Sn2CGe (R3m), (11-20) surface, 5.8 Å film; PET-MAD-S 1.6 (machine-learned potential); surface energy per unit area: 0.6 J/m^2
orthorhombic perovskite CaRuO3, (100) surface plane, film thickness 5.5 Å; r2SCAN (remark: doubtful: it includes the strain energy of another functional's geometry); surface energy per unit area: 1.6 J/m^2
CsCl-type LiAg (Pm-3m), (110) surface plane, film thickness 8.8 Å; LDA (VWN) (remark: doubtful: it includes the strain energy of another functional's geometry); surface energy per unit area: 0.8 J/m^2
L12 Pt3Mn (Pm-3m), (111) surface plane, film thickness 9.1 Å; WC (remark: doubtful: it includes the strain energy of another functional's geometry); surface energy per unit area: 2.0 J/m^2
wurtzite AlSb (P6_3mc), (11-20) surface plane, film thickness 13.1 Å; r2SCAN (remark: doubtful: it includes the strain energy of another functional's geometry); surface energy per unit area: 0.6 J/m^2
Cu3Ti-type Cu3Sn, (100) surface plane, film thickness 6.4 Å; PBEsol; surface energy per unit area: 1.1 J/m^2
La1 O1 Sb1 Se2 (P4/nmm), (100) surface plane, film thickness 8.1 Å; PBE; surface energy per unit area: 0.3 J/m^2
CsAsF6 (R-3), (11-20) surface, 3.7 Å film; PBEsol; surface energy per unit area: 0.1 J/m^2
Al2 Cu1 Mn1 (P4/mmm), (110) surface plane, film thickness 4.0 Å; PBE; surface energy per unit area: 1.4 J/m^2
D019 LaAl3, (0001) surface plane, film thickness 9.2 Å; r2SCAN+D3(BJ) (remark: doubtful: it includes the strain energy of another functional's geometry); surface energy per unit area: 1.4 J/m^2
C2 Ta1 V1 (P4/mmm), (110) surface plane, film thickness 10.8 Å; PBEsol; surface energy per unit area: 1.6 J/m^2
C2 Ti1 W1 (R-3m), (11-20) surface plane, film thickness 7.6 Å; r2SCAN+rVV10 (remark: doubtful: it includes the strain energy of another functional's geometry); surface energy per unit area: 3.6 J/m^2
ZrNiGe2 (Pmn21), (100) surface, 5.9 Å film; PBEsol (remark: doubtful: it includes the strain energy of another functional's geometry); surface energy per unit area: 1.5 J/m^2
C2 Hf5 N3 (I4/mmm), (110) surface plane, film thickness 9.1 Å; PET-MAD-S 1.6 (machine-learned potential); surface energy per unit area: 1.6 J/m^2
SnSi4C3Ge2 (P3m1), (11-20) surface, 3.5 Å film; PET-OMAD-S (machine-learned potential); surface energy per unit area: 0.7 J/m^2
ordered Hf0.5Ti0.5C (P4/mmm), (110) surface plane, film thickness 8.9 Å; PBE (remark: doubtful: it includes the strain energy of another functional's geometry); surface energy per unit area: 1.6 J/m^2
Ge1 Ni1 Pt1 (Pmmn), (100) surface plane, film thickness 5.6 Å; PBEsol; surface energy per unit area: 1.5 J/m^2
C1 N2 Nb2 V1 (I4/mmm), (110) surface plane, film thickness 6.5 Å; PBEsol; surface energy per unit area: 1.5 J/m^2
La1 Lu1 O3 (P2_1/m), (010) surface plane, film thickness 3.8 Å; MACE-MPA-0 (machine-learned potential); surface energy per unit area: 1.0 J/m^2
Cl1 F1 Na2 (P4/mmm), (110) surface plane, film thickness 5.3 Å; PBEsol; surface energy per unit area: 0.1 J/m^2
hexagonal Na3Bi (P63/mmc), (0001) surface, 4.8 Å film; LDA; surface energy per unit area: 0.4 J/m^2
PdNiSi2 (P21/m), (010) surface, 8.5 Å film; PBEsol; surface energy per unit area: 1.8 J/m^2
Ca2 Cu1 O3 (Immm), (010) surface plane, film thickness 7.6 Å; revPBE (remark: doubtful: it includes the strain energy of another functional's geometry); surface energy per unit area: 1.0 J/m^2
mohite (Cu2SnS3), (010) surface plane, film thickness 17.1 Å; PET-OMat-S (machine-learned potential); surface energy per unit area: 0.4 J/m^2